With rVV10, we obtain for a N substitutional on S (N<sub>S</sub>) (site 4 of 4) in MoSTe (P3m1, trigonal) (25% N) (remark: doubtful) a net magnetic moment of the simulation cell (spin only) of 0.264 μ_B and a maximum local spin moment of 0.083 μ_B.

With DFT-PBE, we obtain for a N substitutional on C (N<sub>C</sub>) in 3C-silicon carbide (F-43m, cubic) (3.7% N) (remark: doubtful) a net magnetic moment of the simulation cell (spin only) of 0.262 μ_B and a maximum local spin moment of 0.002 μ_B.